| Formula | Symmetry | System | Theory | Remark | Result |
|---|---|---|---|---|---|
| Nb₄V₂Mo₃ | P-3m1 | +2% biaxial strain in the (0001) plane, other dimensions held | r2SCAN meta-GGA | - | density of states within about 0.2 eV of the Fermi level 1.070 states/eV per atom; mean in-plane stress, positive in tension 7.924 GPa |
| Zr₁₂Al₅GaN₆ | P-62m | - | DFT (PBEsol) | - | density of states within about 0.4 eV of the Fermi level 0.374 states/eV per atom |
| MgBeSe₂ | I-42d | - | DFT-LDA | - | electron effective mass 0.38 m_e |
| Zr2CoNiSi2 | C2/m | +0.75% uniaxial strain along [100] | HSE12s | - | volume 14.6 Å³/atom |
| TiTaMo₅ | Fmm2 | - | HSE06 hybrid DFT | - | density of states within about 0.2 eV of the Fermi level 0.632 states/eV per atom |
| BaPdBi₂ | Cmcm | - | r²SCAN+SOC | - | density of states within about 0.2 eV of the Fermi level 0.332 states/eV per atom |
| LuPt₂Al₂ | P4/nmm | - | MS-B86bl | doubtful | density of states within about 0.2 eV of the Fermi level 0.437 states/eV per atom |
| MgMnSe₂ | P-4m2 | - | SevenNet-l3i5 (machine-learned potential) | - | volume 26.6 Å³/atom |
| CdI₃ | C2 | - | mBEEF | - | hole mass (harmonic mean over directions) 1.622 m_e; median energy of the optical transitions 5.324 eV |
| Ba₂SiSSe₃ | P2₁/m | - | SevenNet-l3i5+D3(BJ) (machine-learned potential) | - | formation energy -1.56 eV/atom |
| AuCo₂InSn₄ | P-3m1 | - | HSE06 hybrid DFT | - | volume 20.1 Å³/atom |
| NaAlSiO4 | I-4 | - | HSE06 hybrid DFT | - | theoretical band gap 6.63 eV |
| dizirconium silicide (Zr₂Si) | Pnma | -1.2% biaxial strain in the (001) plane | DFT (PBEsol) | - | density of states within about 0.4 eV of the Fermi level 0.997 states/eV per atom; energy relative to the unstrained cell 4.038 meV/atom; mean in-plane stress, positive in tension -2.462 GPa |
| Ga₄N₂PAs | P3m1 | P3m1 order with 20% unlike pairs | r2SCAN meta-GGA | - | formation energy -0.26 eV/atom |
| ErZrCo₂ | Fm-3m | -1.5% biaxial strain in the (110) plane | HISS | - | theoretical band gap 0.00 eV |
| TiReTe4 | Pmmn | - | rev-vdW-DF2 | - | density 8.097 g/cm³; mean distance to the nearest neighbour 2.720 Å; lattice constant a 3.576 Å; lattice constant b 13.58 Å; lattice constant c 6.288 Å; mean distance from the Ti site to its 10 nearest neighbours 3.077 Å |
| Hf₂Al₂NbN₅ | R-3m | - | r2SCAN meta-GGA | - | density of states within about 0.2 eV of the Fermi level 0.171 states/eV per atom |
| Zr₂TiGe₆ | C222 | - | PET-OMat-S (machine-learned potential) | - | lowest optical phonon at the zone centre (negative if imaginary) 77.41 cm⁻¹ |
| La₂NBi | P4/nmm | - | DFT (PBEsol) | - | density of states within about 0.2 eV of the Fermi level 0.142 states/eV per atom |
| VRhAu | I4mm | on the lattice of NbRhAu | PBEsol+SOC | - | magnetic moment 0.13 μB/atom |
| ZrMoS₄ | C2/m | - | MS-PBEl | - | theoretical band gap 0.00 eV |
| CsFe₂Bi₂ | I4/mmm | - | DFT (PBEsol) | - | magnetic moment 0.90 μB/atom |
| MgPbSe₂ | I-42d | - | DFT (PBEsol) | - | theoretical smallest direct gap 1.625 eV |
| Cs₂N₃Br | P4/mbm | - | SevenNet-0 (machine-learned potential) | - | bulk modulus 11 GPa |